When antipolar orthorhombic Pbca Hf₀.₅Zr₀.₅O₂ with a strontium cation fraction of 9.38% and a compensating oxygen-vacancy concentration of 4.69% of O sites (stress-free, one quasi-random Zr15Hf14Sr3O61 cell) is calculated with r²SCAN (remark: not checked against measurements), the total energy difference with respect to the polar Pca2_1 polymorph is -26.9 meV per formula unit.

We ran r²SCAN on antipolar orthorhombic (Pbca) Hf0.5Zr0.5O2 with Gd on 3.12% of the cation sites, Sc on 3.12% of the cation sites and compensating vacancies on 1.56% of the O sites (stress-free, one quasi-random Hf15Zr15GdScO63 cell) (remark: not checked against measurements) and found that its total energy difference with respect to the polar Pca2_1 polymorph is -11.0 meV per formula unit.

We ran LDA on non-polar orthorhombic (Pbcn) HfO2 with Ta on 3.12% of the cation sites and N on 1.56% of the anion sites (stress-free, one quasi-random Hf31TaO63N cell) (remark: not checked against measurements) and found that its total energy difference with respect to the polar Pca2_1 polymorph is 119.0 meV per formula unit.

When antipolar orthorhombic (Pbca) HfO2 with Y on 6.25% of the cation sites and F on 3.12% of the anion sites (stress-free, one quasi-random Hf30Y2O62F2 cell) is calculated with r²SCAN+rVV10 (remark: not checked against measurements), the total energy difference with respect to the polar Pca2_1 polymorph is -16.9 meV per formula unit.

We ran GGA-PBEsol on t-HfO₂:Sr (P42/nmc) with 6.25% Sr on the cation sublattice and 3.12% charge-compensating V_O on the O sublattice (stress-free, one quasi-random Hf30Sr2O62 cell) (remark: the same calculation in r2SCAN+rVV10 missed its lab check; the tetragonal cell is distorted, and is tetragonal only on average) and found that its total energy difference with respect to the polar Pca2_1 polymorph is -15.4 meV per formula unit.

We ran LDA on Gd,Ta co-doped antipolar orthorhombic Pbca Hf₀.₅Zr₀.₅O₂ with 3.12% Gd and 3.12% Ta on the cation sites (stress-free, one quasi-random Hf15Zr15GdTaO64 cell) (remark: not checked against measurements) and found that its total energy difference with respect to the polar Pca2_1 polymorph is -16.5 meV per formula unit.

We ran r²SCAN+rVV10 on monoclinic (P21/c) ZrO2 with Sc on 6.25% of the cation sites and compensating vacancies on 1.56% of the O sites (stress-free, one quasi-random Zr30Sc2O63 cell) (remark: not checked against measurements) and found that its total energy difference with respect to the polar Pca2_1 polymorph is -35.2 meV per formula unit.

When vacancy-compensated Pbcn-HfO₂ containing 3.12 at.% Y and 3.12 at.% Sc on a cation basis with 1.56% of its O sites empty (stress-free, one quasi-random Hf30YScO63 cell) is calculated with GGA-PBEsol (remark: not checked against measurements), the total energy difference with respect to the polar Pca2_1 polymorph is 79.2 meV per formula unit.

We ran GGA-PBEsol on the tetragonal P42/nmc phase of ZrO₂ with Mo substituting on 12.5% of the cation sublattice, charge-balanced by vacancies on 6.25% of the cation sites (stress-free, one quasi-random Zr26Mo4O64 cell) (remark: the same calculation in r2SCAN+rVV10 missed its lab check; the tetragonal cell is distorted, and is tetragonal only on average) and found that its total energy difference with respect to the polar Pca2_1 polymorph is -6.5 meV per formula unit.

We ran r²SCAN on non-polar orthorhombic (Pbcn) HfO2 with Lu on 3.12% of the cation sites and Nb on 3.12% of the cation sites (stress-free, one quasi-random Hf30LuNbO64 cell) (remark: not checked against measurements) and found that its total energy difference with respect to the polar Pca2_1 polymorph is 18.9 meV per formula unit.

When the non-polar Pbcn phase of Hf₀.₅Zr₀.₅O₂ with 12.5% of the cations replaced by Al and 12.5% by Ta (stress-free, one quasi-random Hf12Zr12Al4Ta4O64 cell) is calculated with HSE06 on r²SCAN+rVV10 geometries (remark: not checked against measurements), the total energy difference with respect to the polar Pca2_1 polymorph is -37.1 meV per formula unit.

We ran r²SCAN on t-HfO₂:Dy (P42/nmc) with 12.5% Dy on the cation sublattice and 3.12% charge-compensating V_O on the O sublattice (stress-free, one quasi-random Hf28Dy4O62 cell) (remark: the same calculation in r2SCAN+rVV10 missed its lab check; the tetragonal cell is distorted, and is tetragonal only on average) and found that its total energy difference with respect to the polar Pca2_1 polymorph is -5.1 meV per formula unit.

We ran r²SCAN+rVV10 on antipolar orthorhombic (Pbca) ZrO₂ doped with 9.38 cat.% Ge (stress-free, one quasi-random Zr29Ge3O64 cell) (remark: not checked against measurements; the polar phase is strongly distorted) and found that its total energy difference with respect to the polar Pca2_1 polymorph is 42.1 meV per formula unit.

We ran LDA on tetragonal (P42/nmc) Hf₀.₅Zr₀.₅O₂ co-doped with Al on 12.5% and Ce on 6.25% of the cation sites, with compensating vacancies on 3.12% of the O sites (stress-free, one quasi-random Hf13Zr13Al4Ce2O62 cell) (remark: the same calculation in r2SCAN+rVV10 missed its lab check; the tetragonal cell is distorted, and is tetragonal only on average) and found that its total energy difference with respect to the polar Pca2_1 polymorph is -53.9 meV per formula unit.

We ran HSE06 on r²SCAN+rVV10 geometries on cerium-doped tetragonal-phase HfO₂ (P42/nmc), doping level 25% of cation sites (stress-free, one quasi-random Hf24Ce8O64 cell) (remark: the same calculation in r2SCAN+rVV10 missed its lab check; the tetragonal cell is distorted, and is tetragonal only on average) and found that its total energy difference with respect to the polar Pca2_1 polymorph is 17.2 meV per formula unit.

When t-Hf₀.₅Zr₀.₅O₂:Zn (P42/nmc) with 9.38% Zn on the cation sublattice and 4.69% charge-compensating V_O on the O sublattice (stress-free, one quasi-random Zr15Hf14Zn3O61 cell) is calculated with GGA-PBEsol (remark: the same calculation in r2SCAN+rVV10 missed its lab check; the tetragonal cell is distorted, and is tetragonal only on average), the total energy difference with respect to the polar Pca2_1 polymorph is -38.0 meV per formula unit.

We ran LDA on tetragonal (P42/nmc) Hf0.5Zr0.5O2 with N on 6.25% of the anion sites and compensating vacancies on 3.12% of the O sites (stress-free, one quasi-random Hf16Zr16O58N4 cell) (remark: the same calculation in r2SCAN+rVV10 missed its lab check) and found that its total energy difference with respect to the polar Pca2_1 polymorph is -3.3 meV per formula unit.

We ran LDA on monoclinic (P21/c) HfO2 with Al on 6.25% of the cation sites, compensating vacancies on 1.56% of the O sites and uncompensated vacancies on 1.56% of the O sites (stress-free, one quasi-random Hf30Al2O62 cell) (remark: not checked against measurements) and found that its total energy difference with respect to the polar Pca2_1 polymorph is -25.5 meV per formula unit.

When monoclinic (P21/c) ZrO2 with Ge on 6.25% of the cation sites and uncompensated vacancies on 1.56% of the O sites (stress-free, one quasi-random Zr30Ge2O63 cell) is calculated with r²SCAN+rVV10 (remark: not checked against measurements), the total energy difference with respect to the polar Pca2_1 polymorph is -29.5 meV per formula unit.

We ran GGA-PBEsol on the antipolar Pbca polymorph of HfO₂ with cerium on 6.25% of the metal sites (each cation plane normal to the polar phase's b axis filled before the adjacent one is started) (stress-free, Hf30Ce2O64 cell) (remark: not checked against measurements) and found that its total energy difference with respect to the polar Pca2_1 polymorph is -13.4 meV per formula unit.

We ran GGA-PBEsol on monoclinic HfO₂ of space group P21/c doped with Y (6.25% of cation sites) and Sc (6.25% of cation sites), compensated by vacancies on 3.12% of O sites (stress-free, one quasi-random Hf28Y2Sc2O62 cell) (remark: not checked against measurements) and found that its total energy difference with respect to the polar Pca2_1 polymorph is -49.6 meV per formula unit.

When monoclinic HfO₂ of space group P21/c doped with Al (3.12% of cation sites) and Sc (3.12% of cation sites), compensated by vacancies on 1.56% of O sites (stress-free, one quasi-random Hf30AlScO63 cell) is calculated with HSE06 on r²SCAN+rVV10 geometries (remark: not checked against measurements), the total energy difference with respect to the polar Pca2_1 polymorph is -69.4 meV per formula unit.

When tetragonal HfO₂ in P42/nmc with Sc at 6.25% of the cation sites, compensating O vacancies at 1.56% and non-compensating O vacancies at 3.12% of the O sites (stress-free, one quasi-random Hf30Sc2O61 cell) is calculated with r²SCAN+rVV10 (remark: this method missed its lab check; the tetragonal cell is distorted, and is tetragonal only on average), the total energy difference with respect to the polar Pca2_1 polymorph is 36.6 meV per formula unit.

When monoclinic (P21/c) ZrO2 with Gd on 12.5% of the cation sites and Ta on 12.5% of the cation sites (stress-free, one quasi-random Zr24Gd4Ta4O64 cell) is calculated with LDA (remark: not checked against measurements), the total energy difference with respect to the polar Pca2_1 polymorph is -19.0 meV per formula unit.

We ran r²SCAN+rVV10 on antipolar orthorhombic Pbca ZrO₂ with a beryllium cation fraction of 3.12% and a compensating oxygen-vacancy concentration of 1.56% of O sites (stress-free, one quasi-random Zr31BeO63 cell) (remark: not checked against measurements) and found that its total energy difference with respect to the polar Pca2_1 polymorph is -10.8 meV per formula unit.

When monoclinic HfO₂ (P21/c), 75% Zr on cation sites, with adjacent dopant planes stacked along the polar phase's c axis (stress-free, Zr24Hf8O64 cell) is calculated with r²SCAN+rVV10 (remark: not checked against measurements), the total energy difference with respect to the polar Pca2_1 polymorph is -36.4 meV per formula unit.

We ran r²SCAN on tetragonal (P42/nmc) Hf₀.₅Zr₀.₅O₂ co-doped with La on 6.25% and Si on 3.12% of the cation sites, with compensating vacancies on 1.56% of the O sites (stress-free, one quasi-random Zr15Hf14La2SiO63 cell) (remark: the same calculation in r2SCAN+rVV10 missed its lab check) and found that its total energy difference with respect to the polar Pca2_1 polymorph is -16.7 meV per formula unit.

When Ca,Ta co-doped antipolar orthorhombic Pbca ZrO₂ with 3.12% Ca and 6.25% Ta on the cation sites (stress-free, one quasi-random Zr29Ta2CaO64 cell) is calculated with LDA (remark: not checked against measurements), the total energy difference with respect to the polar Pca2_1 polymorph is -13.8 meV per formula unit.

When t-ZrO₂:B (P42/nmc) with 6.25% B on the cation sublattice and 1.56% charge-compensating V_O on the O sublattice (stress-free, one quasi-random Zr30B2O63 cell) is calculated with r²SCAN+rVV10 (remark: this method missed its lab check; the tetragonal cell is distorted, and is tetragonal only on average), the total energy difference with respect to the polar Pca2_1 polymorph is -26.7 meV per formula unit.

We ran GGA-PBEsol on vacancy-compensated Pbcn-HfO₂ containing 6.25 at.% Gd and 6.25 at.% Sc on a cation basis with 3.12% of its O sites empty (stress-free, one quasi-random Hf28Gd2Sc2O62 cell) (remark: not checked against measurements) and found that its total energy difference with respect to the polar Pca2_1 polymorph is 96.6 meV per formula unit.

When tetragonal (P42/nmc) ZrO₂ co-doped with La on 12.5% and Si on 6.25% of the cation sites, with compensating vacancies on 3.12% of the O sites (stress-free, one quasi-random Zr26La4Si2O62 cell) is calculated with GGA-PBEsol (remark: the same calculation in r2SCAN+rVV10 missed its lab check; the polar phase is strongly distorted; the tetragonal cell is distorted, and is tetragonal only on average), the total energy difference with respect to the polar Pca2_1 polymorph is -69.7 meV per formula unit.

We ran LDA on tetragonal (P42/nmc) ZrO2 with Ce on 9.38% of the cation sites (stress-free, one quasi-random Zr29Ce3O64 cell) (remark: the same calculation in r2SCAN+rVV10 missed its lab check) and found that its total energy difference with respect to the polar Pca2_1 polymorph is -13.7 meV per formula unit.